Computed values

| Compound | Case | Theory | Remark | Result |
|---|---|---|---|---|
| hydroxylated (-111) surface of monoclinic HfO2 (2.3 terminal OH/nm², 2.3 bridging OH/nm², 2.3 H2O/nm²) | C atom (bonded to 3 H and O) of intact adsorbed MeOH, adsorbate coverage of 0.76 per nm² | PBEsol ΔSCF on r²SCAN+rVV10 geometries | not checked against measurements | binding-energy shift of the C 1s XPS peak relative to C attached to 3 H and one O in gaseous methyl alcohol -0.59 eV |
| α-cristobalite SiO2(101) slab with single (Q3) silanols at a coverage of 4.9 nm⁻² | C atom (in C7H9MgO3; bonded to 2 H and 2 C) of the adsorbed product of the step O-Mg(EtCp)* + O3 → O-Mg(EtCpO3)* (earlier: Mg(EtCp)2 binds at O-H and loses EtCp as EtCpH), adsorbate coverage of 0.61 per nm² | r²SCAN ΔSCF on r²SCAN+rVV10 geometries | not checked against measurements; the product may have lower forms | core-level C 1s binding-energy shift (relative to C bonded to 2 H and 2 C in gaseous Mg(EtCp)2) -0.78 eV; initial-state part of the C 1s shift (relative to C bonded to 2 H and 2 C in gaseous Mg(EtCp)2) -0.14 eV; final-state (screening) part of the C 1s shift (relative to C bonded to 2 H and 2 C in gaseous Mg(EtCp)2) -0.64 eV |